{"compound": "monoclinic MgAl₂Se₂Te₂", "space_group": "C2", "method": "HSE06 hybrid DFT", "mean distance from Al to its 4 nearest neighbours [Å]": 2.512}
{"compound": "trigonal Ga₂AlN₂As", "space_group": "P3m1", "system": "substitutional S on the As site (S_{As}) (next to 1 Al and 3 Ga), 25% S substitution", "method": "r2SCAN+SOC", "remark": "doubtful: the cells may differ in a second way, such as a distortion that only some of them made, so their differences needn't come from the stated change", "density of states within about 0.4 eV of the Fermi level [states/eV per atom]": 0.128}
{"compound": "orthorhombic ordered CdSe₀.₂Te₀.₈(100) surface", "space_group": "Imm2", "system": "slab thickness = 9.1 Å", "method": "PBEsol+D3", "electron affinity [eV]": 3.81}
{"compound": "Mn2Fe9Co5", "space_group": "P4/mmm", "system": "neutral Mn vacancy (site 2 of 2), 32-atom cell", "method": "GGA-PBEsol", "density of states within about 0.4 eV of the Fermi level [states/eV per atom]": 0.912, "spin polarisation near the Fermi level [%]": -4.83, "net spin moment of the cell [μB]": 65.84, "largest spin moment on one atom [μB]": 2.654}